Compound, Space group, Case, Method, Substitutional energy [eV]
Mg5ZnO6 (magnesium zinc oxide), No. 12, "F-for-O substitution (next to 4 Mg and 2 Zn), 1/12 substitution", DFT (PBEsol), 1.65